First-principles data

Q: What does DFT-LDA give for the (001) surface plane of LaTiGe2 in Cmcm, no. 63 (4.1 Å film)?
A: The density of states within about 0.2 eV of the Fermi energy is 1.417 states/eV per atom.

Task: estimate the r2SCAN meta-GGA result for CdPbSnS3 in Pm, no. 6.
Answer: mean atomic volume 24.5 A^3/atom

Q: What does DFT (PBEsol) give for a C_N center (next to 3 Sc and 3 Y) in YScAlN3 in P3m1, no. 156 (1 in 12) (remark: doubtful: it includes the strain energy of another functional's geometry)?
A: The substitution energy E_sub is 4.28 eV.

Task: estimate the r2SCAN meta-GGA result for Pb2STe in R-3m.
Answer: mean atomic volume 30.5 A^3/atom